First-principles data

[DFT (LDA)] ideal beta-cristobalite GeO2 (Fd-3m): formation energy = -1.79 eV per atom; vs experimental value: GeO2 (hexagonal, P3121): formation enthalpy -551 kJ/mol (298 K)
[SCAN] strontium magnesium niobate (Sr3MgNb2O9) (P-3m1), ε = +1% along [11-20], all other strain components zero: calculated smallest direct gap = 3.359 eV
[MACE-MPA-0 (machine-learned potential)] HfV3O8 (Pmmm), biaxially strained by +4.5% in the (001) plane, cell otherwise fixed: energy relative to the unstrained cell = 67.93 meV/atom, mean in-plane stress, positive in tension = 19.84 GPa
[PET-OMat-S (machine-learned potential)] strontium iron niobate (Sr2FeNbO6) (P4/mmm): volume = 13.2 Å³ per atom
[DFT (LDA)] hcp copper, +0.75% (10-10) biaxial strain: density of states within about 0.2 eV of the Fermi level = 0.305 states/eV per atom, mean Fermi velocity = 10.12 10⁵ m/s, energy relative to the unstrained cell = 1.286 meV/atom, mean in-plane stress, positive in tension = 2.166 GPa
[DFT-PBE] Al5NP4 (Imm2), +0.8% strain applied along the [010] axis: hole mass (harmonic mean over directions) = 0.449 m_e, energy relative to the unstrained cell = 0.514 meV/atom, uniaxial stress, positive in tension = 1.141 GPa
[PBE+D3(BJ)+SOC] MoReS2Se2 (P-6m2): formation energy = -0.55 eV per atom
[DFT-PBEsol] TiSiC2 (R3m), -0.75% (0001) biaxial strain: energy relative to the unstrained cell = 1.727 meV/atom, mean in-plane stress, positive in tension = -3.136 GPa